We ran r2SCAN on Hf2TcRu [Fm-3m] and found that its heat of formation is -0.7 eV atom⁻¹.

We ran r²SCAN+rVV10 on the (100) surface plane of Na3SF [Pnma] and found that its surface energy per unit area is 0.5 J m-2.

We ran r2SCAN on the (112) surface plane of AgAu5Ga [P4/mmm] and found that its workfunction is 4.9 eV.

When ThB2C [R-3m] is calculated with PBEsol, the magnetic moment is 0.0 μB per atom.

In the lab, InP (F-43m) shows a density of 4787 kg/m³ (cubic -43m) and a cohesive energy of 3.36 eV per atom (atomisation enthalpy). When InP is calculated with r²SCAN+rVV10, the volumetric mass density is 4.75 g cm⁻³ and the atomisation energy per atom is 3.45 eV atom⁻¹.

When Dy3InSe2 [P-3m1] is calculated with r²SCAN+rVV10, the atomic volume is 25 Å³ per atom.

When Ta3Te4S2 [C2/m] is calculated with r²SCAN+D4, the atomic volume is 25 Å³ per atom.

When Li_i in Bi3NbO7 [C222_1] is calculated with r²SCAN, against HSE06's band edges, the donor depth below Ec is 0.14 eV and the deepest defect level measured from the nearest band edge is 0.14 eV.

We ran r2SCAN on HfIn [P4/mmm] and found that its shear modulus G is 60 GPa and its Young modulus is 152 GPa.

In experiments on Mg3BN3 (hexagonal, Mg3BN3(I), low-pressure phase, P63/mmc), the density is 2.4 g/cm³ (calculated from lattice parameters). When Mg3BN3 [P4/mmm] is calculated with r2SCAN, the volumetric mass density is 2.81 g cm⁻³, the energy relative to the most stable decomposition products is 63 meV atom⁻¹ and the atomisation energy per atom is 4.66 eV atom⁻¹.

We ran r2SCAN on Fe3Ir5 [Cmmm] and found that its bulk modulus B is 276 GPa.

When the (100) surface plane of Ag2GeS3 [Cmc2_1] is calculated with the study of adsorption in HSE06 (starting from r²SCAN+rVV10's structures), the E_ads(H) from HSE06 is 1.36 eV.